First-principles data

With r²SCAN, we obtain for tetragonal strontium ruthenium zinc carbide SrRu2Zn2C [P4/mmm, no. 123] an unscreened Drude plasma energy of 2.97 eV, a lowest volume plasmon energy E_p of 14.41 eV, a total solar absorptance of an opaque surface of 50 %, a VLT (10 nm film) of 29 %, a hyperbolic bandwidth of 0.00 eV and an average interband dielectric loss factor ε″ over the 800–2500 nm band of 26. With r²SCAN, we obtain for monoclinic copper magnesium oxide Cu2Mg11O13 [C2/m, no. 12] a net magnetization of 0.00 μ_B/atom.